With r2SCAN+rVV10, we obtain for a free-standing (101) slab of polar orthorhombic (Pca21) HfO2 with 8 cation layers (polar axis c, with 2 × (OH⁻ added on the positive face and H⁺ added on the negative face) per 36 Å² cell) (remark: not checked against measurements; sensitive to the arrangement of H) an E_vac(P+ face) − E_vac(P− face) of 0.00 eV and a Δ(E_vac − E_VBM) relative to the bare film (bulk VBM, mean of the two faces) of -1.39 eV.
With PBEsol on r2SCAN+rVV10 geometries, we obtain for a free-standing (001) film of 3 cation layers cut from polar orthorhombic (Pca21) Hf0.5Zr0.5O2 (polar axis c, Hf and Zr in alternate planes, bare) (remark: not checked against measurements; it may have no barrier to the lower form; only metastable) an E_vac(P+ face) − E_vac(P− face) of -2.17 eV.
Calculations on a free-standing (101) slab of polar orthorhombic (Pca21) ZrO2 with 8 cation layers (polar axis c, with 1 × (F⁻ added on the positive face and H⁺ added on the negative face) per 37 Å² cell) with LDA on r2SCAN+rVV10 geometries (remark: not checked against measurements; sensitive to the arrangement of H) yield an E_vac(P+ face) − E_vac(P− face) of 0.62 eV.